Q: What does DFT (r2SCAN) give for a Ga atom (bonded to 4 O; 2.62 Å from the defect) (the lower in coupling of 2 such) at interstitial H (charge -1; as H on metal; nearest metals Zn at 1.7 Å, Ga at 1.7 Å, Ga at 2.6 Å, Ga at 2.6 Å and Ga at 3.3 Å) in amorphous gallium zinc oxide with an atomic Ga:Zn ratio of 5:1 (remark: such values missed their lab check; a learned potential made the glass; usually not the lowest form at this charge)?
A: The quadrupole coupling C_Q of ⁷¹Ga is -19.5 MHz and the field-gradient asymmetry η is 0.62.

Task: estimate the DFT (r2SCAN) result for Hf (P63/mmc) (in tension along [10-10], other stresses relaxed).
Answer: Young's modulus (at small strain) 161 GPa

Q: What does r²SCAN molecular dynamics give for the recoil ejection of Hf from the surface of bare monoclinic HfO2(-111) slab (kick 50° from the outward normal at a random open azimuth to the Hf atom, which has 6 Hf-O bonds to the surface and lies 0.91 Å below the highest atom, 1.31 nm² cell at 0 K, one trajectory after a recoil of 37.87 eV, the departing fragment being the kicked atoms with any ligands that hung on them, less any that have broken away)?
A: The magnetic moment within the departing fragment's atomic spheres (at 12.81 fs) is 0.00 μB, the magnetic moment within the departing fragment's atomic spheres (at 25.45 fs) is 0.00 μB, the magnetic moment within the departing fragment's atomic spheres (at 39.56 fs) is 0.34 μB, the magnetic moment within the departing fragment's atomic spheres (at 55.5 fs) is 0.39 μB, the magnetic moment within the departing fragment's atomic spheres (at 73.73 fs) is 0.37 μB and the magnetic moment within the departing fragment's atomic spheres (at 91.53 fs) is 0.41 μB.

Task: estimate the DFT (r2SCAN) result for a Si_C-Sc_Si pair in 4H-silicon carbide (4H polytype, charge +3, Cs symmetry, local vibrational mode: the highest of 3, mostly of atoms other than the defect's Si, in a phonon gap).
Answer: share of the mode's kinetic energy (on a C 1.89 Å from the defect's Si) 0.28, share of the mode's kinetic energy (on a nearby C, the higher in share of 2 such) 0.21, share of the mode's kinetic energy (on a C 1.88 Å from the defect's Si) 0.10, share of the mode's kinetic energy (on a nearby C, the lower in share of 2 such) 0.08, share of the mode's kinetic energy (on a Si 2.43 Å from the defect's Si) 0.04 and share of the mode's kinetic energy (on the defect's Si) 0.02

Q: What does hybrid DFT (HSE06) give for interstitial N in InAl3P4 (P-43m) (an ordered alloy, with the pure elements as reservoirs) (remark: a lower state may be missing; not checked against measurements)?
A: The formation energy with Fermi level in mid gap is 1.97 eV, the most stable charge with Fermi level in mid gap is 0.00 e, the formation energy with Fermi level at valence band top (charge +1) is 1.22 eV, the formation energy with Fermi level at valence band top (charge 0) is 1.97 eV and the formation energy with Fermi level at valence band top (charge -1) is 3.32 eV.

Task: estimate the DFT (r2SCAN) result for Ni_i in wurtzite gallium nitride (net charge 0 e) (remark: such values missed their lab check, which had only other elements).
Answer: initial-state Ga 2p binding-energy shift from the perfect crystal (one atom 3.6 Å from the defect's centre) -0.15 eV and initial-state Ga 2p binding-energy shift from the perfect crystal (one atom 3.8 Å from the defect's centre) 0.11 eV

Task: estimate the DFT (PBEsol) result for perovskite CaTiO3 with 1 Ti replaced by C in a supercell of 8 formula units (zero-stress geometry, space group P1, pseudocubic a ≤ b ≤ c, one domain, T = 0 K, clamped lattice) (remark: the same calculation in r2SCAN+rVV10 missed its lab check; the cell is polar, so this may be a frozen ferroelectric's response; r2SCAN+rVV10 overestimates undoped CaTiO3's permittivity).
Answer: lowest principal static permittivity 80.2, middle principal static permittivity 96.0 and highest principal static permittivity 114

Q: What does r²SCAN+rVV10 give for a wurtzite Al0.67Sc0.33N(0001) thin-film capacitor with its top and bottom Pt(111) electrodes shorted together (8 cation planes thick, ordered alloy with zigzag chains of the rarer cation, fcc Pt strained to fit the film, abrupt single-domain model, polarized from bottom to top, with one N vacancy in the layer of cation plane 4 from the bottom, one per 55 Å², neutral cell, planes counted from the interface that the polarization points away from) (remark: not checked against measurements)?
A: The defect-induced band shift relative to the Fermi level in cation plane 1 is -0.22 eV, the defect-induced band shift relative to the Fermi level in cation plane 2 is -0.40 eV, the defect-induced band shift relative to the Fermi level in cation plane 3 is -0.52 eV, the defect-induced band shift relative to the Fermi level in cation plane 4 is -0.86 eV, the defect-induced band shift relative to the Fermi level in cation plane 5 is -0.58 eV and the defect-induced band shift relative to the Fermi level in cation plane 6 is -0.43 eV.

Task: estimate the PBEsol on rescaled r²SCAN geometries result for Ar_i in cubic aluminum (Al) (Fm-3m) (most stable, Ar replaces an Al atom and kicks it out, 15 Al around Ar, host Al displaced off lattice sites, Ar chemical potential from the Ar gas phase) (remark: not checked against measurements; the small cell strains the interstitial, raising its energy).
Answer: solution energy (without zero-point energy) 7.28 eV and solution energy (with zero-point energy from r2SCAN) 7.31 eV

Task: estimate the rev-vdW-DF2 result for Al(C2H5)2F adsorbed on Al/Ru-terminated RuAl(110).
Answer: C-C bond length within the adsorbate 1.53 Å and Al-F bond length within the adsorbate 1.82 Å

Task: estimate the LAK on r²SCAN geometries result for an O atom (bonded to 2 Ga and 1 Zn; 3.71 Å from the defect) at an O vacancy (charge 0; the missing O was bonded to 2 Ga and 1 Zn; nearest metals Ga at 1.5 Å, Ga at 1.6 Å, Zn at 3.3 Å, Ga at 3.3 Å and Ga at 3.5 Å) in amorphous Ga-Zn oxide (Ga:Zn = 2:1) (remark: such values missed their lab check; a learned potential made the glass).
Answer: quadrupole coupling C_Q of ¹⁷O 4.95 MHz

Q: What does TASK on r²SCAN geometries give for 4H-SiC:Bi (P63mc, 1.56% of C sites, [Bi] = 7.6×10²⁰ cm⁻³) (charge-neutral periodic doping, hexagonal site bonded to 4 silicon atoms, cell fixed to the undoped r2SCAN lattice, dopant site symmetry 3m, no spin-orbit interaction) (remark: not checked against measurements; another form is close in energy, and other methods may prefer it)?
A: The shift of the conduction band edge on doping (aligned at the host's cores) is -0.108 eV, the spectral weight kept by the conduction band edge is 86 % and the share of the conduction band edge on Bi is 2.1 %.